Ag5Zn4 (I4/mmm) was studied in DFT (r2SCAN), where its lightness in the CIE L*a*b* color space equals 89, its redness (a*) equals 2, its CIELAB b* equals 9 and its C* (CIELAB color) equals 9.
Within DFT (r2SCAN), SrZnGe<sub>2</sub> (Cmcm) is found to have a lightness in the CIE L*a*b* color space of 75, a redness (a*) of 1, a CIELAB b* of 6 and a C* (CIELAB color) of 7.
Rh<sub>3</sub>Ga<sub>2</sub>Al<sub>2</sub> (R-3m) was studied in DFT (r2SCAN), where its lightness in the CIE L*a*b* color space equals 79, its redness (a*) equals -3, its CIELAB b* equals 8 and its C* (CIELAB color) equals 9.
Within r²SCAN+rVV10, Ag<sub>2</sub>HgGeTe<sub>2</sub>Se<sub>2</sub> (Fmm2) is found to have a lightness in the CIE L*a*b* color space of 60, a redness (a*) of 6, a CIELAB b* of -1 and a C* (CIELAB color) of 6.
Within DFT (r2SCAN), PtCu<sub>5</sub>Au<sub>4</sub> (P4/mmm) is found to have a lightness in the CIE L*a*b* color space of 83, a redness (a*) of -1, a CIELAB b* of 7 and a C* (CIELAB color) of 7.
Within DFT (r2SCAN), Ac<sub>3</sub>Pt<sub>4</sub>Si<sub>2</sub> (C2/m) is found to have a lightness in the CIE L*a*b* color space of 78, a redness (a*) of 1, a CIELAB b* of 11 and a C* (CIELAB color) of 11.
Within DFT (r2SCAN), Y<sub>3</sub>Au<sub>2</sub>Zn<sub>2</sub>Si<sub>4</sub> (Immm) is found to have a lightness in the CIE L*a*b* color space of 75, a redness (a*) of 0.00, a CIELAB b* of 1 and a C* (CIELAB color) of 1.
Within DFT (r2SCAN), CaAg<sub>4</sub>In<sub>2</sub> (R-3m) is found to have a lightness in the CIE L*a*b* color space of 90, a redness (a*) of -2, a CIELAB b* of 19 and a C* (CIELAB color) of 19.
Ti<sub>2</sub>Co<sub>3</sub>Ni (R-3m) was studied in DFT (r2SCAN), where its lightness in the CIE L*a*b* color space equals 81, its redness (a*) equals 2, its CIELAB b* equals 1 and its C* (CIELAB color) equals 2.
Within DFT (r2SCAN), SrNi<sub>5</sub>Sb<sub>2</sub> (Immm) is found to have a lightness in the CIE L*a*b* color space of 76, a redness (a*) of 4, a CIELAB b* of 10 and a C* (CIELAB color) of 11.
Cu3Ag2Au2 (C2/m) was studied in DFT (r2SCAN), where its lightness in the CIE L*a*b* color space equals 85, its redness (a*) equals 3, its CIELAB b* equals 12 and its C* (CIELAB color) equals 12.
monoclinic NdCo2B2 (No. 14) was studied in DFT (r2SCAN), where its lightness in the CIE L*a*b* color space equals 78, its redness (a*) equals -1, its CIELAB b* equals 8 and its C* (CIELAB color) equals 8.
NiPt<sub>2</sub> (Immm) was studied in DFT (r2SCAN), where its lightness in the CIE L*a*b* color space equals 87, its redness (a*) equals 0.00, its CIELAB b* equals 5 and its C* (CIELAB color) equals 5.
Within DFT (r2SCAN), PtGe (C2/m) is found to have a lightness in the CIE L*a*b* color space of 79, a redness (a*) of 2, a CIELAB b* of 2 and a C* (CIELAB color) of 3.
Within DFT (r2SCAN), Li<sub>8</sub>La<sub>7</sub>Ge<sub>10</sub> (Cmmm) is found to have a lightness in the CIE L*a*b* color space of 73, a redness (a*) of 0.00, a CIELAB b* of 0.00 and a C* (CIELAB color) of 0.00.
Sr<sub>3</sub>MgGa<sub>2</sub> (P4/mmm) was studied in DFT (r2SCAN), where its lightness in the CIE L*a*b* color space equals 84, its redness (a*) equals -1, its CIELAB b* equals 6 and its C* (CIELAB color) equals 6.